First-principles data

amorphous Al2O3 capped with amorphous ZrO2, Al atom (bonded to 5 O at 1.76 to 2.22 Å; 2.4 Å from the defect's centre; 4.2 Å into the amorphous Al2O3 from the interface) at an O vacancy (charge +2; 3.0 Å into the amorphous Al2O3 from the interface) in a stack by HSE06 (remark: one small model of the interface; includes a wider rearrangement of the stack) → intrinsic-atomic-orbital (IAO) charge of Al (ground state) 1.34 e
(0001) GaN capped with Al2O3, Al atom (bonded to 1 H at 1.62 Å and 4 O at 1.86 to 1.91 Å; bonded to the added H; 4.3 Å into the amorphous Al2O3 from the interface at the Ga face (0001) of GaN) at interstitial H (charge -1; 5.2 Å into the amorphous Al2O3 from the interface at the Ga face (0001) of GaN) in a stack by HSE06 (remark: one small model of the interface; the glass has partly ordered; atoms move off their sites) → intrinsic-atomic-orbital (IAO) charge of Al (ground state) 1.16 e